Calculated properties

Q: What does r²SCAN with HSE06 band edges give for Nb at the Mo position (NbMo) in Mo$_2$NdRbO$_8$ [#60] (in the growth limit that most favours this defect)?
A: The defect formation energy with E$_F$ halfway between the VBM and CBM is 1.28 eV.

Q: What does r²SCAN with HSE06 band edges give for Mn on Y's site in scheelite-type YVO4?
A: The transition level (4+/+) above E$_v$ is 0.68 eV.